First-principles data

Q: What does PET-OMat-S (machine-learned potential) give for HfTiGe (P-62m)?
A: The isotropic shear modulus μ (Hill approximation) is 73.19 GPa, the Young's modulus (Voigt–Reuss–Hill average) is 186.1 GPa, the elastic stiffness constant C11 is 225.9 GPa, the elastic stiffness constant C12 is 86.54 GPa, the elastic stiffness constant C13 is 99.51 GPa and the elastic stiffness constant C33 is 199.5 GPa.

Task: estimate the HSE result for a (110)-oriented surface of Hf2Au3Cu (P4mm, tetragonal) (film thickness 7.4 Å).
Answer: calculated bandgap 0.00 eV

Task: estimate the HSE result for the (11-20) surface of KLi2LuSb2 (P-3m1) (9.2 Å film).
Answer: E_vac − E_VBM 3.73 eV

Q: What does GGA-PBEsol give for a neutral Pd antisite on the Pt site (Pd(Pt)) in PtPd3Cu3 (R-3, rhombohedral) (28-site supercell, all Δμ = 0 relative to the elemental phases)?
A: The defect formation enthalpy ΔH_f is 0.07 eV.

Task: estimate the GGA-PBEsol result for La3CuGeS7 (P63, hexagonal).
Answer: formation enthalpy -1.62 eV/atom

Task: estimate the r2SCAN+rVV10 result for Zn incorporated on the Al sublattice (Zn(Al)) in Ni7Al (Fm-3m, cubic) (1 of 4 replaced).
Answer: substitutional energy 1.07 eV

Task: estimate the DFT-LDA result for a neutral Te monovacancy (V(Te)) (next to 1 Cd, 1 Hg and 2 Mg) in ordered Mg0.4Cd0.4Hg0.2Te (C2, monoclinic) (30-site supercell, all Δμ = 0 relative to the elemental phases) (remark: doubtful: it includes the strain energy of another functional's geometry).
Answer: defect formation enthalpy ΔH_f 2.46 eV

Task: estimate the r2SCAN+rVV10 result for a neutral S monovacancy (V(S)) (site 2 of 4) in Cu4MnSi2S7 (P1, triclinic) (28-site supercell, all Δμ = 0 relative to the elemental phases).
Answer: defect formation enthalpy ΔH_f 3.06 eV